First-principles data

| Crystal | Space group | Theory | Result |
|---|---|---|---|
| Al2IrLa | Cmcm | r2SCAN | ΔH_f -0.9 eV/atom |
| GaRuFeHf | I-4m2 | r2SCAN | electric field gradient V_zz at Hf -2.06 ×10²¹ V/m²; asymmetry parameter η of the Hf EFG tensor 0.15; absolute value of eQV_zz/h at the hafnium nucleus 168 MHz; highest pure quadrupole resonance frequency of hafnium 35.9 MHz; electric field gradient V_zz at Fe -6.11 ×10²¹ V/m²; asymmetry parameter η of the Fe EFG tensor 0.00 |
| CsVP2O7 | P21/c | r²SCAN+U | O 2p PDOS per atom integrated over occupied states 5.0; mean energy of the filled oxygen 2p states measured from the valence band edge -4.49 eV |
| Np2NaF8 | C2/m | r²SCAN+U | average Bader charge of Na 0.92 e; average Bader charge of Np 2.65 e; average Bader charge of F -0.78 e |
| CuMgLa | C2/m | r2SCAN | La-5d N(E_F) per eV per La atom 1.42; La-4f N(E_F) per eV per La atom 0.11; Cu-3d N(E_F) per eV per Cu atom 0.077 |
| Zr6FeSe2 | Pnnm | r2SCAN | average Bader volume of Zr 18.6 Å^3; average Bader volume of Fe 22.4 Å^3; average Bader volume of Se 24.1 Å^3 |
| BiGa3In4Ba2 | P-4m2 | r2SCAN | DOS(E_F) (with SOC) 0.32 per eV per atom |
| Ti3Zr | Pmm2 | r2SCAN | hyperbolic spectral bandwidth Δ(ħω) 0.00 eV; average interband contribution to Im(ε) in the 800–2500 nm range 44 |
| NpTlBr6 | C2/m | HSE06 | calculated minimum direct band gap 1.86 eV |
| U3PbRb2O12 | R-3m | r2SCAN | hole effective mass in the ab plane 6.1 m_0; m*_h,∥c 1.1 m_0 |
| NbGd3O4S3 | Pna21 | r2SCAN | magnetization M 0.0 μ_B/atom |
| PdCuRbSe5 | P21/m | r²SCAN shifted to the HSE06 gap | n (λ = 589 nm, E at 28° to a) 3.42; refractive index at 40° from [001] at a wavelength of 589 nm 4.19; refractive index at 589 nm for light polarized along b 4.43 |
| CoMn2O4 | I41/amd | r²SCAN+U | shear modulus 59.8 GPa; Young's modulus E 159 GPa; Poisson's ratio 0.33; theoretical density 5.07 g/cc; B 152 GPa; Ranganathan–Ostoja-Starzewski anisotropy index 0.77 |
| ZrAmBa2O6 | P4/mmm | r2SCAN | E_hull 37 meV per atom; cohesive energy per atom 6.21 eV/atom; theoretical density 7.35 g/cc; E_form (SOC) -3.344 eV/atom |
| Pd2YSb2 | P4/nmm | r2SCAN | ΔH_f -0.8 eV/atom |
| IrFe2Cl8 | Cm | r²SCAN+U+rVV10 | T_N 7.5 K; magnetic transition temperature from mean-field theory (MFT) 16 K; Curie–Weiss temperature -9.5 K |